Simulation summary

trigonal AsRbSn [P3m1] by WC → mh* (harmonic average over directions) 0.283 m_e
CuAu-type CuGaS2 by GGA-PBEsol → mh* (harmonic average over directions) 0.288 m_e, isotropic shear modulus μ (Hill approximation) 37.35 GPa, Young's modulus (Voigt–Reuss–Hill average) 98.23 GPa, elastic modulus C11 148.6 GPa, elastic modulus C12 44.18 GPa; vs lab value: CuGaS2 (chalcopyrite, I-42d): hole mass = 0.69 m_e
monoclinic ordered Mo0.25W0.75O3 [Pm] by GGA-PBEsol (remark: doubtful) → mh* (harmonic average over directions) 1.592 m_e
trigonal BFSe [P3m1] by LDA (remark: doubtful) → mh* (harmonic average over directions) 0.335 m_e
orthorhombic Cd2S3SeZn2 [Cmm2] by r²SCAN → mh* (harmonic average over directions) 0.361 m_e
trigonal LaO6SbZr [P312] by r²SCAN+D3(BJ)-ATM (remark: doubtful) → mh* (harmonic average over directions) 2.109 m_e
monoclinic GdO4Sb [P2/c] by GGA-PBEsol (remark: doubtful) → mh* (harmonic average over directions) 1.707 m_e
hexagonal FrS2Sc [P6_3/mmc] by SG4 → mh* (harmonic average over directions) 0.486 m_e, isotropic shear modulus μ (Hill approximation) 30.51 GPa, Young's modulus (Voigt–Reuss–Hill average) 76.19 GPa, elastic modulus C11 87.83 GPa, elastic modulus C12 30.26 GPa
rhombohedral InLiSeTe [R3m] by r²SCAN → mh* (harmonic average over directions) 0.490 m_e
Ca2SiGe3O10 [P-1] by r²SCAN → mh* (harmonic average over directions) 2.607 m_e, highest phonon frequency at q = 0 for the cell used in the calculation 900.6 cm^-1, alloy formation enthalpy from the C2/c parent compounds CaGe2O5 and CaSi2O5 27.09 meV/atom
monoclinic Ag4AsBa2Sb3Sr2 [Cm] by r²SCAN (remark: doubtful: the gap is so narrow that the bands may be inverted) → mh* (harmonic average over directions) 0.081 m_e
tetragonal AgAuGeSe4Zn [I-4] by N12-SX → mh* (harmonic average over directions) 0.192 m_e
monoclinic Ge2HfO8Zr [Cm] by r²SCAN → mh* (harmonic average over directions) 3.665 m_e
orthorhombic ordered Ga0.4Al0.6N [Imm2] by mBJ → mh* (harmonic average over directions) 0.975 m_e
monoclinic AgCu2RbSeTe [Cm] by LDA → mh* (harmonic average over directions) 0.408 m_e, isotropic shear modulus μ (Hill approximation) 11.56 GPa, Young's modulus (Voigt–Reuss–Hill average) 29.35 GPa, highest phonon frequency at q = 0 for the cell used in the calculation 324.8 cm^-1, alloy formation enthalpy from the P3m1 parent compounds RbCu3TeSe and RbAg3TeSe -5.051 meV/atom, νH 0.269
triclinic BeCl5CsMg [P1] by r²SCAN (remark: doubtful) → mh* (harmonic average over directions) 4.672 m_e
rhombohedral FMgNSr [R3m] by r²SCAN → mh* (harmonic average over directions) 1.150 m_e
rhombohedral S6Se2Sn3Zr [R-3m] by r²SCAN (remark: doubtful) → mh* (harmonic average over directions) 1.247 m_e
cubic BaSnSr [F-43m] by GLLB-SC → mh* (harmonic average over directions) 0.653 m_e
Be2Ge2P3As [C2] by r²SCAN → mh* (harmonic average over directions) 0.259 m_e
trigonal BiCsF6Hg [P3] by GGA-PBEsol → mh* (harmonic average over directions) 2.323 m_e, isotropic shear modulus μ (Hill approximation) 8.16 GPa, Young's modulus (Voigt–Reuss–Hill average) 23.39 GPa, elastic modulus C11 74.12 GPa, elastic modulus C12 41.97 GPa
KAuSeS [Pmc21] by r²SCAN → mh* (harmonic average over directions) 1.782 m_e, highest phonon frequency at q = 0 for the cell used in the calculation 315.0 cm^-1, alloy formation enthalpy from the P4/mbm parent compounds KAuSe2 and KAuS2 3.647 meV/atom
CdSnO3 [R3c] by BEEF-vdW → mh* (harmonic average over directions) 2.382 m_e
K2Cd2SPo2 [C2/m] by r²SCAN (remark: doubtful) → mh* (harmonic average over directions) 0.607 m_e
cubic BiNbRu [F-43m] by LDA → mh* (harmonic average over directions) 0.642 m_e
monoclinic Br4Cl2CsHfLi [C2] by r²SCAN (remark: doubtful) → mh* (harmonic average over directions) 5.957 m_e
monoclinic Hf2S2Se4Ti [C2] by BEEF-vdW → mh* (harmonic average over directions) 0.277 m_e
monoclinic AcCsSSe [P2/m] by r²SCAN+D3(BJ)-ATM (remark: doubtful) → mh* (harmonic average over directions) 0.708 m_e
monoclinic B3O6Sb [C2] by r²SCAN → mh* (harmonic average over directions) 2.494 m_e, isotropic shear modulus μ (Hill approximation) 40.67 GPa, Young's modulus (Voigt–Reuss–Hill average) 99.16 GPa, νH 0.219, longitudinal wave speed cL in a polycrystal 5.470 km s⁻¹
rhombohedral CsO3Ta [R-3] by GGA-PBEsol (remark: doubtful) → mh* (harmonic average over directions) 4.244 m_e
tetragonal AlBr4Cu [I-4] by HSE06 (remark: doubtful) → mh* (harmonic average over directions) 3.708 m_e
cubic AsNaSr [F-43m] by optB88-vdW (remark: doubtful) → mh* (harmonic average over directions) 1.212 m_e